According to DFT (r2SCAN), La17GdO24ICl5 in P1 has a ρ_calc of 5.46 g/cm^3, an energy above the lowest-energy combination of other phases of 51 meV/atom and an E_coh of 6.60 eV atom⁻¹.
At the DFT (r2SCAN) level, La2Ir2O7 in Imma shows a ΔE_f of -2.2 eV atom⁻¹.
According to r2SCAN+rVV10, LiIrIn2 in Fm-3m has a calculated electronic band gap of 0.0 eV.
At the r2SCAN+rVV10 level, CsGaTe2 in C2/c shows a bulk modulus B_0 of 14 GPa.
According to r2SCAN+rVV10, the (0 1 0) face of GaTi2VO8 in Pc has an electron affinity (semilocal DFT) of 6.47 eV and a semilocal ionisation potential IP = E_vac − E_V of 8.69 eV.
According to DFT (r2SCAN), Sc3Zr7C9 in P1 has a ρ_calc of 5.59 g/cm^3, an energy above the lowest-energy combination of other phases of 34 meV/atom, an E_coh of 7.21 eV atom⁻¹ and a density of states at the Fermi energy of 0.10 per eV per atom.
According to DFT (r2SCAN), a neutral vacant N site in Sc2Ti6WN9 in P1 has a change in total supercell magnetisation on introducing a vacancy of 0.00 Bohr magnetons.
At the r2SCAN+U level, CrTi2O5 in P-1 shows a shear elastic modulus of 93 GPa and a modulus of elasticity of 242 GPa.